Simulation summary

## SiMe3Cl adsorbed on α-cristobalite SiO2(101) with 4.9 Cl per nm², coverage 0.61 per nm², intact
rev-vdW-DF2//r²SCAN+rVV10 results
remark: not checked against measurements
E_slab+ads − E_slab − E_ads,free: -0.29 eV

## m-hafnia, sulfur on the oxygen site paired with zirconium on the hafnium site, charge -1, spin 1/2, on the O site with 3 Hf at a mean 2.08 Å, about C1 symmetry, nucleus: Hf with 6 O at 2.04 to 2.34 Å and 1 S at 2.37 Å, 4.47 Å from the atom with the most spin
DD-PBE0 on HSE06 geometries results
remark: hardly checked against measurements for such a metal; the isotropic part lacks core polarization
¹⁷⁷Hf isotropic hyperfine parameter a_iso: 8.08 MHz
¹⁷⁷Hf anisotropic hyperfine parameter b (A∥ = a + 2b): 0.44 MHz

## bare, unpassivated amorphous Al2O3, B atom (in BCl2; bonded to 2 Cl, and to 2 O of the surface) of reacted BCl3 (split into BCl2 (on Al and O) and Cl (on Al)), coverage 0.90 per nm²
r²SCAN+rVV10 results
remark: one small patch, and a learned potential made the glass; other products may be lower
d_min(B–Cl): 1.79 Å
maximum B–Cl bond length: 2.07 Å
shortest B–O bond length to the surface: 1.44 Å
length of the longest bond from boron to surface oxygen: 1.47 Å
height above the topmost non-hydrogen atom of the adsorbate-free surface: 0.8 Å